Computed values

| Compound | Symmetry | Theory | Remark | Result |
|---|---|---|---|---|
| tetragonal Al1 Pt2 Sb1 Ti2 | I-42d | DFT (r2SCAN) | signs depend on the cell's orientation | electronic contribution to the Pockels coefficient r63 0.89 pm/V; electronic contribution to the Pockels coefficient r41 0.89 pm/V |
| triclinic Nb1 O5 Se1 | P1 | r2SCAN and r2SCAN+rVV10 | signs depend on the cell's orientation | electronic contribution to the Pockels coefficient r33 0.86 pm/V; electronic contribution to the Pockels coefficient r53 0.94 pm/V; electronic contribution to the Pockels coefficient r43 1.12 pm/V; electronic contribution to the Pockels coefficient r22 1.49 pm/V; electronic contribution to the Pockels coefficient r32 0.92 pm/V; electronic contribution to the Pockels coefficient r31 0.92 pm/V |